Calculated properties

silicon (111) surface with one CH$_3$ bonded to every outermost atom, Xe atom (no bond to the surface) of reacted XeF2 (split into Xe (with no bond to the surface), CH3F (with CH3 from the slab, with no bond to the surface) and F (on Si)), 0.87 nm⁻² coverage by r2SCAN ΔSCF on r2SCAN+rVV10 geometries (remark: its lab check passed, but had no case like this; other products may be lower) -> E$_B$(Xe 3d5/2) (adsorbate-free surface E$_{vac}$ = 0, calibrated to one experimental line) 675.32 eV
HfO$_2$ (polar orthorhombic Pca2₁) doped with Sc on 6.25% of the cation sublattice and charge-balanced by vacancies on 1.56% of O sites, Hf$_{30}$Sc$_2$O$_{63}$ SQS (one configuration), (111) film strained biaxially by -3%, collective polarization reversal with role reversal of polar and spacer layers by r2SCAN+rVV10 -> V/N$_{cation}$ at the transition state 32.53 Å³, calculated band-gap energy (at the transition state) 4.2 eV
Ti2AlC [P63/mmc], MAX-phase structure, in shear on (10-10) along [-12-10], other stresses relaxed by DFT (r2SCAN) -> strain energy at 1.4% shear strain 1.1 meV/atom, strain energy at 3.5% shear strain 6.8 meV/atom, strain energy at 7% shear strain 27.1 meV/atom, strain energy at 10.5% shear strain 60.0 meV/atom, strain energy at 14% shear strain 104.6 meV/atom, strain energy at 17.5% shear strain 158.6 meV/atom
amorphous 2:1:3 indium-gallium-zinc oxide, O atom (neighbours Ga at 1.85 Å (which has 4 O), Zn at 1.99 Å (4 O), Zn at 2.05 Å (4 O), Zn at 2.06 Å (4 O)), quenched, defect-free, sample ID 3 by HSE06 ΔSCF on r2SCAN geometries (remark: not checked against measurements; a learned potential made the glass) -> O 1s core-level binding energy shift relative to the O average in the defect-free film 0.68 eV
HfO$_2$($\bar{1}$11) (monoclinic, hydroxylated, terminal OH 2.3/nm², bridging OH 2.3/nm²), band of the wag of CH2 bonded to two C (mixed with the bend of CH bonded to two C and Ru; C-C stretch of CH bonded to two C and Ru; one mode per cell) at the reacting site after the step O-H* + Ru(EtCp)(dmpd) → O-Ru(EtCp)* + Hdmpd (dmpd = 2,4-dimethylpentadienyl), A$_{cell}$ = 1.3 nm² by DFT (PBEsol) (remark: not checked against measurements; the product may have lower forms) -> absolute IR intensity A per cell (E-field perpendicular to the surface) 3.8 km/mol
AlHF2 adsorbed on Al-terminated NiAl(100) by r2SCAN+rVV10//rev-vdW-DF2 (remark: the same calculation in rev-vdW-DF2 missed its lab check) -> adsorption energy, with more negative values meaning stronger binding -2.89 eV, formation energy, ΔE$_{form}$, using solid Al, HF gas and H$_2$ gas as references -5.06 eV
the reaction CH3CH2I* → CH3CHI* + H* on Rh(111) precovered with 3.0 PF3 per nm², 1.01 nm² cell by rev-vdW-DF2 (remark: this method missed its lab check on clean surfaces' barriers; the barrier may be too high, as the path starts above the reactants' lowest state; only an estimate, as no saddle converged; a reactant or product has no intact minimum; further bonds break past the saddle) -> E$_{TS}$ − E$_{IS}$, with the adsorbed reactant as initial state 0.81 eV
reaction of H$_3$PO$_4$ with the hafnium silicate model compound Hf(OSiH$_3$)$_2$(OH)-OSiH$_3$ to break the Hf–O bond under aqueous conditions, 3 additional explicit water molecules, 1 M etchant, pathway in which the metal first binds the incoming group by ωB97M-V/C-PCM//B3LYP-D4 (remark: this method missed its lab check; the metal has fewer neighbors than in many solids, so may react far more easily than its film; the metal may hold too few waters; ωB97M-V's barriers on metals are below measured ones; forms with a further bridge, which can be much lower, were left out) -> free energy of activation ΔG$_{act}$ (25 °C, max. rise from reactants or any prior minimum) 64.6 kJ mol⁻¹, decadic logarithm of the Eyring–Polanyi rate per bond in s⁻¹ at 25 °C with etchant at 1 mol dm⁻³ 1.5